First-principles data

Within r²SCAN molecular dynamics, the recoil ejection of TiO from the surface of initially bare TiN(100), then modified (N replaced by 2 O: 2.8 per nm²) (kick along the outward normal to the group TiO as a whole, which has 3 Ti-N and 2 Ti-O bonds to the surface and whose Ti lies 1.64 Å below the highest atom, 0.71 nm² cell at 0 K) (remark: not checked against measurements) is found to have an estimated outward kinetic energy of the ejected TiO after a recoil of 6.981 eV of 0.29 eV and an estimated outward kinetic energy of the ejected TiO after a recoil of 9.984 eV of 3.17 eV.